{"compound": "monoclinic Al6ON3", "space_group": "C2/m", "method": "DFT-r2SCAN", "net magnetic moment [μB/atom]": 0.00}
{"compound": "tetragonal PaLaB8", "space_group": "P4_2/mnm", "method": "DFT-r2SCAN", "net magnetic moment [μB/atom]": 0.00}
{"compound": "rhombohedral Sn2CdAs2", "space_group": "R-3m", "method": "r2SCAN+rVV10", "net magnetic moment [μB/atom]": 0.00}
{"compound": "tetragonal InAgSb2", "space_group": "P4_2/mmc", "method": "DFT-r2SCAN", "net magnetic moment [μB/atom]": 0.00}
{"compound": "monoclinic YSrO2", "space_group": "P2/m", "method": "DFT-r2SCAN", "net magnetic moment [μB/atom]": 0.08}
{"compound": "tetragonal Al3MgO", "space_group": "P4/mmm", "method": "DFT-r2SCAN", "net magnetic moment [μB/atom]": 0.00}
{"compound": "orthorhombic Cu3Y2", "space_group": "Cmce", "method": "DFT-r2SCAN", "net magnetic moment [μB/atom]": 0.00}
{"compound": "orthorhombic nickel tungsten oxide", "space_group": "P2_12_12", "method": "r2SCAN+U", "net magnetic moment [μB/atom]": 0.00}
{"compound": "monoclinic Ga3InS6", "space_group": "Pc", "method": "r2SCAN+rVV10", "net magnetic moment [μB/atom]": 0.00}
{"compound": "monoclinic GaCuGeP3", "space_group": "P2", "method": "r2SCAN+rVV10", "net magnetic moment [μB/atom]": 0.00}
{"compound": "tetragonal IrOsTi3", "space_group": "P4mm", "method": "DFT-r2SCAN", "net magnetic moment [μB/atom]": 0.00}
{"compound": "NiAs-type IrTe", "method": "DFT-r2SCAN", "net magnetic moment [μB/atom]": 0.00}
{"compound": "hexagonal Co3Fe3Ta4Si2", "space_group": "P-6m2", "method": "DFT-r2SCAN", "net magnetic moment [μB/atom]": 0.46}
{"compound": "orthorhombic Al10Ga3O17", "space_group": "Cmcm", "method": "DFT-r2SCAN", "net magnetic moment [μB/atom]": 0.00}
{"compound": "Mn2Co5Be", "space_group": "Amm2", "method": "DFT-r2SCAN", "net magnetic moment [μB/atom]": 1.78}
{"compound": "rhombohedral dialuminum triselenide", "space_group": "R3m", "method": "r2SCAN+rVV10", "net magnetic moment [μB/atom]": 0.00}